Computed values

r2SCAN+U gives Cu₃ZnBeO₅ (space group Pmna) a bulk modulus K of 169 GPa.